{"compound": "Ti4ZrN4", "space_group": "I4/m", "system": "ε_biax = -4.5% in the (001) plane", "method": "r2SCAN meta-GGA", "ε⊥ (normal to the (001) plane) [%]": 3.989}
{"compound": "BaAlGaSe4", "space_group": "Ama2", "system": "-1.5% uniaxial strain along [001]", "method": "HSE06 hybrid DFT", "calculated electronic band gap [eV]": 3.4}
{"compound": "HfSeTe", "space_group": "F-43m", "method": "DFT-LDA", "atomic volume [Å3/atom]": 27}
{"compound": "PtCu2Sn2", "space_group": "P-6m2", "method": "rVV10", "E_f [eV per atom]": -0.1}
{"compound": "TiSiC2", "space_group": "R3m", "method": "WC", "E_f [eV per atom]": -0.1}
{"compound": "Ta2MoN3", "space_group": "R32", "method": "HISS", "calculated electronic band gap [eV]": 0.0}
{"compound": "CaCu2GaSi", "space_group": "I4mm", "method": "GGA-PBEsol", "atomic volume [Å3/atom]": 17}
{"compound": "MgTiN2", "space_group": "R-3m", "method": "HSE06 hybrid DFT", "atomic volume [Å3/atom]": 10}
{"compound": "InSbS3", "space_group": "Pmn2_1", "method": "r2SCAN+D3(BJ)", "theoretical density [g/cm3]": 4.502, "average distance from each atom to its closest neighbor [Å]": 2.483, "cell length a [Å]": 3.776, "cell parameter along the b axis [Å]": 10.80, "c [Å]": 12.04, "average In-site bond length (first coordination sphere) [Å]": 2.821}
{"compound": "LaPdAgGa2", "space_group": "I-4m2", "method": "HSE06 hybrid DFT", "remark": "doubtful: it relaxed to a cell whose proportions differ from the given one's by over 8%", "E_f [eV per atom]": -0.7}
{"compound": "Zr3S2Se4", "space_group": "R3", "system": "uniaxially strained by +2% along [0001]", "method": "PET-OMat-S+D3(BJ) (machine-learned potential)", "atomic volume [Å3/atom]": 24}
{"compound": "ordered Hg0.75Cd0.25Se", "space_group": "R3m", "system": "lattice fixed to that of Hg3ZnSe4", "method": "PET-OMat-S (machine-learned potential)", "remark": "without LO-TO splitting", "maximum zone-center phonon frequency (no LO-TO splitting) [cm⁻¹]": 186}
{"compound": "LaAg2Al2", "space_group": "I4/mmm", "system": "+3% uniaxial strain along [110]", "method": "r2SCAN meta-GGA", "remark": "without LO-TO splitting", "maximum zone-center phonon frequency (no LO-TO splitting) [cm⁻¹]": 338}
{"compound": "BaGe2", "space_group": "P-3m1", "method": "HISS", "remark": "without LO-TO splitting", "maximum zone-center phonon frequency (no LO-TO splitting) [cm⁻¹]": 230}
{"compound": "Rb3CO3F", "space_group": "P6_3/m", "method": "r2SCAN meta-GGA", "highest zone-center phonon frequency of the computed cell [cm⁻¹]": 1406}
{"compound": "EuScZn4", "space_group": "Pmmm", "method": "r2SCAN meta-GGA", "lowest zone-center optical phonon frequency (negative if imaginary) [cm⁻¹]": 91.80}
{"compound": "TiCu2Pt2", "space_group": "I4/mmm", "method": "WC", "density of states within about 0.2 eV of the Fermi energy [states/eV per atom]": 0.660}
{"compound": "Ba2AgCuSb2", "space_group": "P-6m2", "system": "lattice fixed to that of Ba2AgCuAs2", "method": "GGA-PBEsol", "density of states within about 0.2 eV of the Fermi energy [states/eV per atom]": 0.169}
{"compound": "ordered KI0.25Cl0.25Br0.5", "space_group": "I-4", "system": "(001) plane strained biaxially by +2.25%, remaining dimensions unchanged", "method": "evGW0@r2SCAN", "calculated direct band gap [eV]": 7.154}
{"compound": "Ga2AlNP2", "space_group": "I-4m2", "method": "HSE06 hybrid DFT", "calculated electronic band gap [eV]": 1.5}
{"compound": "AgZr4InC2", "space_group": "P-6m2", "method": "PET-MAD-S 1.6 (machine-learned potential)", "C44 [GPa]": 32.87, "Poisson's ratio from the Hill-averaged bulk and shear moduli": 0.288, "vL (polycrystal) [km/s]": 5.047, "speed of sound (shear waves, polycrystal) [km/s]": 2.754, "Debye temperature derived from elastic moduli [K]": 349.6}
{"compound": "LuTaO4", "space_group": "Cmcm", "method": "GGA-PBEsol", "Debye temperature derived from elastic moduli [K]": 282.5}
{"compound": "ordered Hf0.5Ti0.5WSi2", "space_group": "Pm", "method": "GGA-PBEsol", "remark": "doubtful", "electron-phonon coupling strength λ": 0.228, "electron mean free path at 300 K [nm]": 7.280}
{"compound": "Ge5Si2C", "space_group": "Cmm2", "method": "r2SCAN meta-GGA", "remark": "without LO-TO splitting", "maximum zone-center phonon frequency (no LO-TO splitting) [cm⁻¹]": 581}